First-principles data

When an In atom (neighbours O at 2.06, 2.12, 2.14 and 2.16 Å; nearest metal Zn at 2.89 Å; 1.74 Å from the defect) with the most spin in its sphere at an O vacancy (charge +1; the missing O was bonded to 1 In, 1 Ga and 1 Zn; nearest metals In at 1.7 Å, Zn at 1.9 Å, Ga at 2.7 Å, Zn at 2.9 Å and Zn at 3.6 Å) in reduced-density amorphous InGaZnO₄ (ρ = 4.75 g cm⁻³) is calculated with HSE06 on r2SCAN geometries (remark: not checked against measurements; a learned potential made the glass; this method's Ga and In couplings were 30 to 70% too small in two measured radicals; the isotropic part lacks core polarization; this form is never the stable one in HSE06), the isotropic hyperfine parameter a for In-115 is 2356 MHz, the ¹¹⁵In A-tensor principal value (smallest by absolute value) is 2269 MHz, the ¹¹⁵In hyperfine interaction along the principal axis of second-strongest coupling is 2276 MHz and the strongest principal hyperfine coupling to the indium-115 nucleus is 2524 MHz.